Computed values

## PtSSe, two-dimensional crystal, bilayer, parallel stacking, Se over Se
PBE+D3(BJ) results
remark: doubtful
ionization energy: 5.67 eV

## tin dioxide (SnO2), two-dimensional crystal
PBE+D3(BJ) results
ionization energy: 8.36 eV

## ZrSSe, sheet, two layers, parallel, Se over Se
r²SCAN results
remark: doubtful
ionization energy: 5.97 eV

## NiClBr, sheet, two layers, turned 180°, Cl over Br
PBE+D3(BJ) results
remark: doubtful
ionization energy: 5.42 eV

## molybdenum ditelluride (MoTe2), two-dimensional crystal, bilayer, parallel stacking, Te above a hollow site
rev-vdW-DF2 results
remark: doubtful
ionization energy: 5.00 eV

## InGaSSe, two-dimensional crystal
PBE+D3(BJ) results
ionization energy: 5.82 eV

## gallium telluride (GaTe), two-dimensional crystal
PBE+D3(BJ) results
ionization energy: 5.32 eV

## MoSeTe, two-dimensional crystal, 2L, θ = 180°, Te-over-hollow registry
revPBE results
remark: doubtful
ionization energy: 5.40 eV

## VPO3, two-dimensional crystal
HSE06 results
remark: doubtful: a missing or small moment may come from starting with too little spin, or none
ionization energy: 5.71 eV

## InGaS2, two-dimensional crystal, bilayer, parallel stacking, S above a hollow site
PBE+D3 results
remark: doubtful
ionization energy: 5.71 eV

## WSeTe, two-dimensional crystal
optB88-vdW results
remark: doubtful
ionization energy: 5.55 eV

## indium monosulfide (InS), two-dimensional crystal, 2L, θ = 180°, S atop In
r²SCAN results
ionization energy: 6.39 eV

## Ga2SeS, two-dimensional crystal, parallel bilayer, S-on-Ga stacking
LDA results
remark: doubtful
ionization energy: 5.63 eV

## WS2, sheet, two layers, turned 180°, S over S
optB88-vdW results
ionization energy: 5.66 eV

## BiSbSe2Te, two-dimensional crystal, bilayer, parallel stacking, Se over Se
HSEsol results
remark: doubtful
ionization energy: 5.79 eV

## BiSbSe3, two-dimensional crystal, double layer, interlayer rotation 180°, Se over a subsurface Se site
rev-vdW-DF2 results
remark: doubtful
ionization energy: 5.60 eV

## SnSb2Te4, two-dimensional crystal, parallel bilayer, Te-on-Sb stacking
rev-vdW-DF2 results
ionization energy: 4.89 eV

## SrPbPI, two-dimensional crystal
r2SCAN+rVV10 results
remark: doubtful
ionization energy: 6.39 eV

## MoSe2, sheet
PBE+SOC results
ionization energy: 5.25 eV

## InSbTe3, sheet, two layers, parallel, Te over a deeper Te
PBE+D3(BJ) results
remark: doubtful
ionization energy: 4.50 eV

## tin disulfide (SnS2), two-dimensional crystal, parallel bilayer, S-on-Sn stacking
PBE+D3(BJ) results
ionization energy: 6.74 eV

## In2SeS, two-dimensional crystal, parallel bilayer, Se-on-S stacking
HSE06@PBE results
remark: doubtful
ionization energy: 6.64 eV

## ScGe2SbS5, sheet
LDA results
remark: doubtful
ionization energy: 6.47 eV

## BeSiCS, sheet, two layers, turned 180°, S over C
PBEsol+D3(BJ) results
remark: doubtful: the smearing may have much effect on the result
ionization energy: 4.59 eV

## InSe, sheet
LDA results
ionization energy: 6.11 eV

## bismuth telluride (Bi2Te3), two-dimensional crystal, 2L, θ = 180°, Te atop Bi
RPBE+D3 results
remark: doubtful
ionization energy: 4.92 eV

## MoSTe, sheet, two layers, turned 180°, S over Te
HSEsol results
remark: doubtful
ionization energy: 3.63 eV

## MoSSe, two-dimensional crystal, parallel bilayer, S-on-Mo stacking
HSE06 results
remark: doubtful
ionization energy: 4.90 eV

## tungsten diselenide (WSe2), two-dimensional crystal, parallel bilayer, Se-on-W stacking
r2SCAN+rVV10 results
remark: doubtful
ionization energy: 5.19 eV

## cadmium iodide (CdI2), two-dimensional crystal
r²SCAN results
ionization energy: 6.61 eV

## SnBiSbTe4, two-dimensional crystal
PW91 results
ionization energy: 4.88 eV

## boron antimonide (BSb), two-dimensional crystal
LDA+SOC results
ionization energy: 4.70 eV